Computed values

Q: What does r²SCAN+rVV10 give for antipolar orthorhombic Pbca ZrO2 with a magnesium cation fraction of 3.12% and a compensating oxygen-vacancy concentration of 1.56% of O sites (coherent with the (111) plane of the polar phase at -1% biaxial strain, in its own most stable orientation, one SQS supercell (Zr31MgO63)) (remark: not checked against measurements)?
A: The min(apc, bpc, cpc) is 5.024 angstrom, the intermediate-length cell edge in the pseudocubic setting is 5.077 angstrom and the length of the longest pseudocubic cell edge is 5.241 angstrom.

Task: estimate the rev-vdW-DF2 result for an ordered monolayer of the alcohol C10H5F17O (R-OH → RO* + H*, R = 1H,1H,2H,2H-perfluorodecyl, H* on a surface anion) on WO3(001) (monoclinic, clean surface) (packing density 1.84 molecules/nm², 1 per supercell) (remark: not checked against measurements; protons moved, so the layer isn't quite the equation's product).
Answer: reaction energy per molecule relative to the uncoated surface and gas-phase molecules (negative = favorable) -1.85 eV and SAM formation energy per area vs the unfunctionalized surface and gas-phase precursor (favorable when negative) -3.4 eV/nm²

Q: What does r²SCAN+rVV10 give for the reaction N-H* + RuO4 → N-RuO3(OH)* on AlN(0001) fully covered by NH2 and NH3 in a 3:1 ratio, one per top Al site (supercell area of 1.00 nm²) (remark: not checked against measurements; the polar slab has an unscreened field)?
A: The adsorbed-product state energy with respect to the isolated reactants is 0.93 eV.

Q: What does transition-state theory on r²SCAN+rVV10 give for HfI4 adsorbed on OH-terminated amorphous SiO2 (4.1 OH nm⁻²) (supercell area of 1.45 nm²) (remark: not checked against measurements; one patch of a glass that a learned potential made; the reference surface relaxed to a lower form; the slab has a lower form)?
A: The Arrhenius activation energy for molecular desorption (250 °C) is 1.27 eV, the log10 of the pre-exponential factor for molecular desorption in s⁻¹ at 250 °C is 18.6, the decadic logarithm of the molecular desorption rate constant in s⁻¹ at 150 °C is 3.4, the decadic logarithm of the molecular desorption rate constant in s⁻¹ at 250 °C is 6.3, the decadic logarithm of the molecular desorption rate constant in s⁻¹ at 350 °C is 8.3 and the decadic logarithm of the molecular desorption rate constant in s⁻¹ at 450 °C is 9.7.

Q: What does r2SCAN give for cleavage along a (0001) plane decorated with N interstitials in Ru in No. 194 (Γ_N = 3.95 nm⁻² (1 per 4 primitive 2D cells), cell charge q = 0, cleavage between atomic planes spaced by 2.13 Å, pre-cleavage state with N in the host)?
A: The partial charge on nitrogen from Bader analysis is -1.16 e, the shortest N-Ru interatomic distance is 2.026 angstrom and the out-of-plane expansion at the sheet is 0.14 angstrom.

Q: What does PBEsol give for a Σ5 (001) twist bicrystal of bcc Mo with Al at the interface (solute coverage 1.01 atoms/nm²) (remark: the same calculation in r2SCAN missed its lab check)?
A: The ΔE_seg of the lowest-energy segregation site vs. the most stable bulk Mo site (negative = favourable) is -0.21 eV.

Q: What does ωB97M-V/SMD//B3LYP-D4 with 12 explicit outer waters give for the formation of [Mg(C2H4NO2)(H2O)4]⁺ from [Mg(H2O)6]²⁺ and C2H4NO2⁻ with release of 2 H2O in aqueous solution (ligand, in any protonation state: glycinate) (remark: this method missed its lab check; the method's mean absolute error on like measurements is 1.8 log units)?
A: The log10 K_assoc at T = 25 °C is 5.4 and the ΔG°_rxn(25 °C) is -30.6 kJ/mol.

Q: What does harmonic transition-state theory on optB88-vdW//rev-vdW-DF2 give for SiFI* ⟶ SiF* + I* at the Si-terminated (011) facet of RhSi (MnP structure type, lattice constants b < a < c) (remark: the same calculation in rev-vdW-DF2 missed its lab check on barriers)?
A: The log10 of the rate constant of the forward reaction in s⁻¹ at 200 °C is 8.9, the log10 of the rate constant of the forward reaction in s⁻¹ at 300 °C is 9.6, the log10 of the rate constant of the forward reaction in s⁻¹ at 400 °C is 10.1 and the common logarithm of the rate constant of the back reaction in s⁻¹ per site, at 300 °C and unit coverages is 9.9.

Q: What does r2SCAN give for an In atom (bonded to 6 O; 3.81 Å from the defect) at an O vacancy holding one H (charge -1; as H on metal; the missing O was bonded to 1 In and 3 Ga; nearest metals Ga at 1.8 Å, Ga at 2.2 Å, In at 2.2 Å, Ga at 2.4 Å and Ga at 3.0 Å) in In-Ga-Zn oxide (amorphous, 1:3:2 metal atomic ratio) (remark: such values missed their lab check, which had only other elements; a learned potential made the glass; metals trap two of the electrons, and in HSE06 such forms are almost never as stable as charge +1; includes a lasting rearrangement of the glass; the sign means little, as η is near 1)?
A: The ¹¹⁵In nuclear quadrupole coupling constant (C_Q) is -172 MHz and the electric field gradient asymmetry parameter is 0.91.

Task: estimate the B2GP-PLYP-D3(BJ)//ωB97X-D3(BJ) result for the gas-phase dissociative electron attachment e⁻ + LaH(OMe)2 → La(OMe)2⁻ + H (remark: not checked against measurements).
Answer: thermochemical threshold at 0 K 2.03 eV

Q: What does rev-vdW-DF2 give for the band of the N-H stretch of NH bonded to two Si (6 modes per cell) on NH2/NH-terminated β-Si3N4(10-10) (4.5 NH2 nm⁻², 4.5 NH nm⁻²) (simulation cell of 1.3 nm²) (remark: not checked against measurements)?
A: The IR intensity per cell with the field normal to the surface is 19 km/mol.

Q: What does scalar-relativistic PBE0 give for the Ca–Cd pair (neutral atoms, isolated) (lowest potential curve found, separated-atom asymptote set to zero) (remark: not checked against measurements)?
A: The energy relative to the separated atoms at R = 2 Å is 5.046 eV, the energy relative to the separated atoms at R = 2.2 Å is 2.979 eV, the energy relative to the separated atoms at R = 2.4 Å is 1.821 eV, the energy relative to the separated atoms at R = 2.6 Å is 0.970 eV, the energy relative to the separated atoms at R = 2.8 Å is 0.463 eV and the energy relative to the separated atoms at R = 3 Å is 0.170 eV.

Q: What does r²SCAN+rVV10 on rescaled PBEsol geometries give for the [1-11] step on the (110) surface of AlRu in No. 221 (unreconstructed, monatomic step, from vicinal (4 3 -1), terrace width 8.5 Å) (remark: this method missed its lab check; run without spin, though a magnetic state lies lower)?
A: The step energy per repeat unit along the edge is 866 meV and the step formation energy β per unit length is 167.7 meV/Å.

Task: estimate the r²SCAN+rVV10 on rescaled rev-vdW-DF2 geometries result for substitutional Ta on one Si site 3.0 Å below the Si-terminated NiSi2(111) surface (remark: the same calculation in rev-vdW-DF2 missed its lab check on pure metals).
Answer: formation energy of substitutional Ta on the Si site (referenced to the elemental solids) 0.76 eV and impurity segregation energy, E(this site) − E(same site type 4.6 Å deep) -0.25 eV

Task: estimate the TASK on r²SCAN geometries result for InP:Ge (F-43m, N_Ge = 6.1×10²⁰ cm⁻³, 3.12% of P sites) (periodic dopant array, charge state q = 0, cell fixed to the undoped r2SCAN+rVV10 lattice, no SOC) (remark: the same calculation in HSE06 missed its lab check; the mass is rough, as the band is strongly mixed).
Answer: hole optical mass 0.503 m₀ and bare plasma energy 1.30 eV

Q: What does HISS give for the Ca_Al defect in alpha-Al2O3 in No. 167 (net magnetization 1 μB (q = 0), 0 μB (q = -1)) (remark: such values missed their lab check)?
A: The spectral width of the emission at T = 0 K (e⁻ capture, initial q = 0) is 0.92 eV.

Q: What does PBE0-D3(BJ)//ωB97X-D3(BJ) give for the gas-phase dissociative electron attachment e⁻ + Cu(acac)(PF3) → Cu(PF3)⁻ + acac (acac: acetylacetonato) (remark: not checked against measurements)?
A: The thermochemical threshold at 0 K is 3.02 eV.

Q: What does HSE06 on r²SCAN geometries give for an In atom (bonded to 5 O at 2.12 to 2.24 Å) in amorphous InGaZnO4 of low density (4.75 g/cm³) (defect-free, quenched sample 7) (remark: such values missed their lab check, which had only other elements; a learned potential made the glass)?
A: The ¹¹⁵In nuclear quadrupole coupling constant (C_Q) is -156 MHz.

Task: estimate the ωB97M-V//ωB97X-D3(BJ) result for the unimolecular decomposition of the free GeBr4 cation to Br + GeBr3⁺ (remark: not checked against measurements).
Answer: ΔE_diss(0 K) 0.82 eV

Q: What does r²SCAN+rVV10 give for the etch step *AlH + *H → AlH2(g) (the Al is an adatom, and takes H from the terrace) on H-covered Al(111) (3.6 H atoms per nm² on the terrace) (cell area 1.10 nm²)?
A: The zero-point energy correction to the activation barrier, measured from the initial state of the path is -0.08 eV.

Q: What does transition-state theory on r²SCAN+rVV10 give for the ligand transfer F* + Hacac → acac* + HF, which hands acac to a top Y atom (originally bonded to 8 F) on YF3(010) (1.66 nm² cell) (remark: this method missed its lab check on barriers; the products lie above the transition state)?
A: The log10 of the first-order rate constant in s⁻¹ for reaction of the adsorbed reactant at 150 °C is 5.8, the log10 of the first-order rate constant in s⁻¹ for reaction of the adsorbed reactant at 250 °C is 7.0 and the log10 of the first-order rate constant in s⁻¹ for reaction of the adsorbed reactant at 350 °C is 7.8.

Q: What does optB88-vdW//rev-vdW-DF2 give for the reaction SiClN(CH3)2* → SiN(CH3)2* + Cl* on Ni/Si-terminated NiSi(111) (remark: not checked against measurements; the surface itself rearranges)?
A: The reaction energy for separately adsorbed reactants and products is -0.23 eV.

Task: estimate the transition-state theory on optB88-vdW//r²SCAN+rVV10 result for 1,3-diisopropylimidazol-2-ylidene adsorbed on bare Cu(111) (1.48 nm² cell) (remark: not checked against measurements).
Answer: Arrhenius activation energy for molecular desorption (250 °C) 2.04 eV, decadic logarithm of the molecular desorption rate constant in s⁻¹ at 150 °C -6.4, decadic logarithm of the molecular desorption rate constant in s⁻¹ at 250 °C -1.7, decadic logarithm of the molecular desorption rate constant in s⁻¹ at 350 °C 1.4 and decadic logarithm of the molecular desorption rate constant in s⁻¹ at 450 °C 3.6

Task: estimate the rev-vdW-DF2 result for CH3C(CH3)OH adsorbed on W(110).
Answer: shortest C-W distance (adsorbate C, surface W) 2.27 angstrom, shortest O-W distance (adsorbate O, surface W) 2.18 angstrom, length of the C–C bond in the adsorbed state 1.52 angstrom and intramolecular C–O bond length of the adsorbed species 1.53 angstrom